LaCl3 (10-10), reaction La* + Cl* + Hdmae(g) → La(dmae)* + HCl(g) (dmae = 2-dimethylaminoethoxide) at a top La atom (originally bonded to 8 Cl), simulation cell with a 1.96 nm² cross-section parallel to the surface
functional: RPBE//r2SCAN+rVV10
remark: not checked against measurements
ΔE of ligand uptake: 0.45 eV